First-principles data

optB88-vdW predicts that Al7 P4 Sb3 in R3m (remark: doubtful: it includes the strain energy of another functional's geometry) has a formation enthalpy of -0.45 eV/atom.

PET-OMat-S (machine-learned potential) predicts that C1 N3 Nb2 Zr2 in Cmmm has a formation enthalpy of -1.22 eV/atom.

DFT (PBEsol) gives Ca1 Li2 Pt1 in P4/mmm a formation enthalpy of -0.35 eV/atom.

rSCAN predicts that K2TeBr4 in I4/mmm has a formation enthalpy of -1.37 eV/atom.

r2SCAN meta-GGA gives In3 P1 Sb2 in I-4m2 a formation enthalpy of -0.24 eV/atom.

PET-OMat-S (machine-learned potential) gives C1 Hf2 N3 Ti2 in P4mm a formation enthalpy of -1.60 eV/atom.

rev-vdW-DF2 gives S2 Se1 Sn7 Te4 in R3m (remark: doubtful: it includes the strain energy of another functional's geometry) a formation enthalpy of -0.40 eV/atom.

DFT (PBEsol) predicts that Ag1 F6 Li1 Pb1 in P312 has a formation enthalpy of -1.88 eV/atom.